With fully quasi-harmonic phonons in HSE06 (with r2SCAN's k-mesh correction), we obtain for La3AlO6 (Cmc2_1, orthorhombic) a mean linear thermal expansivity at T = 300 K from fully quasi-harmonic HSE06 phonons of 10.6 10⁻⁶/K.